DFT results

Al6B (Cmcm); r2SCAN; formation enthalpy: 0.08 eV/atom
Mg2MnNi4Sn (I4/mmm); r2SCAN; formation enthalpy: -0.17 eV/atom
Ba1 P2 Ti1 (C2/c, #15); r2SCAN; formation enthalpy: -1.10 eV/atom
ordered GeTe₀.₇₅S₀.₂₅ (R3m, #160); vdW-DF-cx; formation enthalpy: -0.12 eV/atom
MgPdV2O6 (C2/m); r2SCAN+U; formation enthalpy: -2.24 eV/atom
BiScIrO6 (P21/c); r2SCAN+rVV10; formation enthalpy: -1.79 eV/atom
Ba5 Pb2 Te4 (R3̄m, #166); r2SCAN; formation enthalpy: -1.71 eV/atom
Li1 N3 Ti2 (Cmcm, #63); r2SCAN; formation enthalpy: -1.57 eV/atom
Si3BP5 (P-4); r2SCAN+rVV10; formation enthalpy: -0.16 eV/atom
TaF (tantalum monofluoride) (Pm3̄m, #221); r2SCAN; formation enthalpy: -0.94 eV/atom
Sc2InTe5 (C2/m), no spin; r2SCAN+rVV10; formation enthalpy: -0.96 eV/atom
CaBiFeO4 (Pca21); r2SCAN+U; formation enthalpy: -2.03 eV/atom
Sn4 Sr1 (R3̄m, #166), spin-unpolarized; r2SCAN+rVV10; formation enthalpy: -0.35 eV/atom
Bi2 Ga1 Li3 (Ibam, #72); r2SCAN+rVV10; formation enthalpy: -0.38 eV/atom
Cu2 O6 Ru1 (P6₃/mcm, #193); r2SCAN; formation enthalpy: -0.46 eV/atom
N8 Ti4 V3 (R3̄m, #166); r2SCAN; formation enthalpy: -1.54 eV/atom
Al1 B1 Be1 O4 (Pnma, #62); r2SCAN; formation enthalpy: -2.86 eV/atom
Ca3SnO5 (Cmc21), no spin; r2SCAN; formation enthalpy: -2.80 eV/atom
Co2 Hf3 Pd13 Sn2 (C2/m, #12); PBEsol; formation enthalpy: -0.60 eV/atom
SrMn3O4 (C2/c); r2SCAN+U; formation enthalpy: -2.22 eV/atom
Ag3GaSnO5 (C2/m); r2SCAN+rVV10; formation enthalpy: -1.17 eV/atom
ordered MgSe₀.₆S₀.₄ (P1̄, #2); r2SCAN+rVV10; formation enthalpy: -1.55 eV/atom
RaMn2N2 (I4/m); r2SCAN; formation enthalpy: -0.50 eV/atom
Al3 Mg3 N5 (P2/m, #10); HSE06; formation enthalpy: -1.15 eV/atom